DFT results

tetragonal BaRuSi (P4/nmm) was studied in r²SCAN+rVV10, where its crystallographic density D<sub>x</sub> equals 5.14 g cm⁻³, its cohesive energy equals 5.19 eV per atom and its electronic density of states at the Fermi level N(E<sub>F</sub>) equals 0.63 per eV per atom.
Within DFT (r2SCAN), cubic LiNiCuGa (F-43m) is found to have a crystallographic density D<sub>x</sub> of 7.05 g cm⁻³, an E<sub>hull</sub> (compound itself excluded from the hull) of 37 meV atom⁻¹, a cohesive energy of 3.47 eV per atom and an electronic density of states at the Fermi level N(E<sub>F</sub>) of 0.40 per eV per atom.
trigonal Si<sub>4</sub>C<sub>12</sub>ClF<sub>15</sub> (P3) was studied in r²SCAN+rVV10, where its crystallographic density D<sub>x</sub> equals 2.21 g cm⁻³, its E<sub>hull</sub> (compound itself excluded from the hull) equals 14 meV atom⁻¹ and its cohesive energy equals 5.99 eV per atom.
Within DFT (PBEsol), BaCdAu2(CN)6 (P1) is found to have a crystallographic density D<sub>x</sub> of 4.19 g cm⁻³.
Ag2MgFe2S5 (Cmc21) was studied in DFT (r2SCAN), where its crystallographic density D<sub>x</sub> equals 4.01 g cm⁻³, its E<sub>hull</sub> (compound itself excluded from the hull) equals 31 meV atom⁻¹ and its cohesive energy equals 3.81 eV per atom.
triclinic Mg<sub>5</sub>(OH)<sub>10</sub>·18H<sub>2</sub>O (P1) was studied in r²SCAN+rVV10, where its crystallographic density D<sub>x</sub> equals 1.70 g cm⁻³, its E<sub>hull</sub> (compound itself excluded from the hull) equals 33 meV atom⁻¹ and its cohesive energy equals 3.79 eV per atom.
Within r²SCAN+U+rVV10, orthorhombic TlMnZrF<sub>7</sub> (Cmcm) is found to have a crystallographic density D<sub>x</sub> of 5.37 g cm⁻³ and an E<sub>hull</sub> (compound itself excluded from the hull) of 0 meV atom⁻¹.
hexagonal ZrNb<sub>2</sub>B<sub>6</sub> (P6/mmm) was studied in DFT (PBE), where its crystallographic density D<sub>x</sub> equals 6.58 g cm⁻³, its E<sub>hull</sub> (compound itself excluded from the hull) equals -4 meV atom⁻¹, its cohesive energy equals 7.24 eV per atom and its electronic density of states at the Fermi level N(E<sub>F</sub>) equals 0.24 per eV per atom.
Fe5Ni4Ge4 (P-43m) was studied in DFT (r2SCAN), where its crystallographic density D<sub>x</sub> equals 7.61 g cm⁻³, its E<sub>hull</sub> (compound itself excluded from the hull) equals 76 meV atom⁻¹, its cohesive energy equals 4.52 eV per atom and its electronic density of states at the Fermi level N(E<sub>F</sub>) equals 0.33 per eV per atom.
orthorhombic Rb<sub>5</sub>Lu(O<sub>2</sub>)<sub>4</sub> (I222) was studied in DFT (r2SCAN), where its crystallographic density D<sub>x</sub> equals 3.97 g cm⁻³, its E<sub>hull</sub> (compound itself excluded from the hull) equals 121 meV atom⁻¹ and its cohesive energy equals 3.64 eV per atom.
Within DFT (r2SCAN), tetragonal NaCdSbS<sub>4</sub> (I-4) is found to have a crystallographic density D<sub>x</sub> of 3.42 g cm⁻³, an E<sub>hull</sub> (compound itself excluded from the hull) of 86 meV atom⁻¹ and a cohesive energy of 2.96 eV per atom.
As measured, BaNiS2 (tetragonal, P4/nmm) has a density of 4.93 g/cm³ (single crystal, from cell volume, X-ray). orthorhombic BaNiS<sub>2</sub> (I2<sub>1</sub>2<sub>1</sub>2<sub>1</sub>) was studied in DFT (r2SCAN), where its crystallographic density D<sub>x</sub> equals 4.66 g cm⁻³, its E<sub>hull</sub> (compound itself excluded from the hull) equals 119 meV atom⁻¹ and its cohesive energy equals 4.49 eV per atom.
Within DFT (PBE), trigonal Sr<sub>3</sub>As<sub>2</sub> (P-3m1) is found to have a crystallographic density D<sub>x</sub> of 4.02 g cm⁻³, an E<sub>hull</sub> (compound itself excluded from the hull) of 11 meV atom⁻¹ and a cohesive energy of 3.26 eV per atom.
orthorhombic BaAl<sub>2</sub>Te<sub>4</sub> (Cccm) was studied in DFT (PBE), where its crystallographic density D<sub>x</sub> equals 4.55 g cm⁻³, its E<sub>hull</sub> (compound itself excluded from the hull) equals -64 meV atom⁻¹ and its cohesive energy equals 3.54 eV per atom.
Within DFT (r2SCAN), monoclinic LiLuO<sub>2</sub> (C2/c) is found to have a crystallographic density D<sub>x</sub> of 7.53 g cm⁻³, an E<sub>hull</sub> (compound itself excluded from the hull) of 36 meV atom⁻¹ and a cohesive energy of 6.04 eV per atom.
cubic Pb<sub>2</sub>GaTaO<sub>6</sub> (Fm-3m) (non-spin-polarized) was studied in DFT (r2SCAN), where its crystallographic density D<sub>x</sub> equals 10.09 g cm⁻³ and its cohesive energy equals 5.46 eV per atom.